Simulation summary

When Sr2SiTe2S2 (P2_1/m) is calculated with r²SCAN+rVV10 shifted to the HSE06 gap, the refractive index along the b axis at 589 nm is 2.53, the refractive index at 589 nm normal to the bc plane is 2.58 and the refractive index at 589 nm for light polarized along c is 2.84.
When Na2NpTaN4 (P2/m) is calculated with r²SCAN shifted to the HSE06 gap, the refractive index at 589 nm nearly normal to the ab plane is 2.28, the refractive index at 589 nm in a direction 5° from the a axis is 3.20 and the refractive index along the b axis at 589 nm is 3.70.
When AgScW2O8 (C2/c) is calculated with r²SCAN shifted to the HSE06 gap, the refractive index along the b axis at 589 nm is 2.24, the refractive index at 589 nm at 12° to the c axis is 2.33 and the refractive index at 589 nm in a direction 12° from the a axis is 2.43.
We ran r²SCAN+U shifted to the HSE06 gap on Mg2MnO4 (Cmmm) and found that its na(589 nm) is 1.98, its refractive index along the b axis at 589 nm is 2.07 and its refractive index at 589 nm for light polarized along c is 2.22.
We ran r²SCAN+rVV10 shifted to the HSE06 gap on Ca3AlSb3 (Cmce) and found that its na(589 nm) is 4.07, its refractive index along the b axis at 589 nm is 3.89 and its refractive index at 589 nm for light polarized along c is 3.84.
When Bi3O4At (P4/mmm) is calculated with r²SCAN shifted to the HSE06 gap with spin–orbit coupling, the ordinary refractive index at 589 nm is 2.94 and the refractive index at 589 nm for light polarized along c is 2.98.
When NaTlZnCl4 (P2_1/m) is calculated with r²SCAN+rVV10 shifted to the HSE06 gap, the refractive index along the b axis at 589 nm is 1.83, the refractive index at 589 nm in a direction 8° from the a axis is 1.84 and the refractive index at 589 nm nearly normal to the ab plane is 1.90.
When Cs3Pb2Cl7 (I4/mmm) is calculated with r²SCAN shifted to the HSE06 gap with spin–orbit coupling, the ordinary refractive index at 589 nm is 2.14 and the refractive index at 589 nm for light polarized along c is 1.97.
We ran r²SCAN shifted to the HSE06 gap on KPr(SO4)2 (P-1) and found that its n (λ = 589 nm, E at 24° to b) is 1.66, its refractive index at 589 nm in a direction 46° from the a axis is 1.69 and its refractive index at 589 nm in a direction 45° from the a axis is 1.69.
When Re2Sb4O13 (P-1) is calculated with r²SCAN+rVV10 shifted to the HSE06 gap, the refractive index at 589 nm in a direction 14° from the a axis is 2.18, the n (λ = 589 nm, E at 11° to b) is 2.20 and the refractive index at 589 nm nearly normal to the ab plane is 2.23.
When BaCu2Se2 (Fddd) is calculated with r²SCAN shifted to the HSE06 gap, the na(589 nm) is 3.23, the refractive index along the b axis at 589 nm is 3.23 and the refractive index at 589 nm for light polarized along c is 3.85.
We ran r²SCAN+rVV10 shifted to the HSE06 gap on Rb2NbI4Br2 (C2/m) and found that its refractive index along the b axis at 589 nm is 2.28, its refractive index at 589 nm at 7° to the c axis is 2.32 and its n(589 nm) nearly ⊥ bc is 2.41.
When C19H13N (P-1) is calculated with r²SCAN+rVV10 shifted to the HSE06 gap, the index of refraction at 589 nm for light polarized almost perpendicular to the ac-plane is 1.84, the refractive index at 589 nm at 6° to the c axis is 2.13 and the n(589 nm) nearly ⊥ bc is 2.14.
When NaClF2 (P63/mmc) is calculated with r²SCAN shifted to the HSE06 gap, the ordinary refractive index at 589 nm is 1.38 and the refractive index at 589 nm for light polarized along c is 1.91.
When CsGdS2 (R-3m) is calculated with r²SCAN+rVV10 shifted to the HSE06 gap, the ordinary refractive index at 589 nm is 2.33 and the refractive index at 589 nm for light polarized along c is 2.24.
We ran r²SCAN+U shifted to the HSE06 gap on MgGa2VO6 (P1) and found that its refractive index at 589 nm at 45° to the c axis is 2.02, its n (λ = 589 nm, E at 20° to b) is 2.08 and its refractive index at 589 nm in a direction 26° from the a axis is 2.16.
When cesium diuranate (C2/m) is calculated with r²SCAN shifted to the HSE06 gap, the refractive index along the b axis at 589 nm is 1.87, the RI (λ = 589 nm, ⊥ ab plane) is 1.95 and the na(589 nm) is 1.97.
We ran r²SCAN shifted to the HSE06 gap on smithsonite (zinc carbonate) and found that its ordinary refractive index at 589 nm is 1.85 and its refractive index at 589 nm for light polarized along c is 1.63. In the lab, ZnCO3 (R-3c) shows a refractive index of 1.848 (smithsonite, at 589 nm, in the basal plane, natural, about 1 wt% Fe, Mg, Ca oxides) and a refractive index of 1.625 (smithsonite, at 589 nm, along c).
We ran r²SCAN+rVV10 shifted to the HSE06 gap on KScPuBr6 (P-31c) and found that its ordinary refractive index at 589 nm is 1.14 and its refractive index at 589 nm for light polarized along c is 1.88.
When TlAs4O6I (P6/mmm) is calculated with r²SCAN+rVV10 shifted to the HSE06 gap, the ordinary refractive index at 589 nm is 2.26 and the refractive index at 589 nm for light polarized along c is 2.10.
We ran r²SCAN+rVV10 shifted to the HSE06 gap on C13H16Ru (P-1) and found that its refractive index at 589 nm at 43° to the c axis is 1.83, its n (λ = 589 nm, E at 29° to b) is 1.87 and its refractive index at 589 nm in a direction 39° from the a axis is 2.13.
We ran r²SCAN+rVV10 shifted to the HSE06 gap on TlHg6Se4Br5 (I4/m) and found that its ordinary refractive index at 589 nm is 2.65 and its refractive index at 589 nm for light polarized along c is 2.62.
When KAgHF6 (P1) is calculated with r²SCAN shifted to the HSE06 gap, the refractive index at 589 nm at 44° to the c axis is 1.76, the refractive index at 589 nm in a direction 46° from the a axis is 1.81 and the refractive index at 589 nm at 48° to the c axis is 1.89.
When Hg3BrF (Imm2) is calculated with r²SCAN+rVV10 shifted to the HSE06 gap, the na(589 nm) is 2.45, the refractive index along the b axis at 589 nm is 3.66 and the refractive index at 589 nm for light polarized along c is 2.37.